DFT results

Crystal, Space group, Case, Method, Remark, Top optical phonon [cm⁻¹]
BeZnS2, #156, uniaxial strain ∥ [0001]: +3%, DFT-PBEsol, without LO-TO splitting, 536
Al2AsSb, #115, (001) plane strained biaxially by -2%, PBEsol+SOC, without LO-TO splitting, 367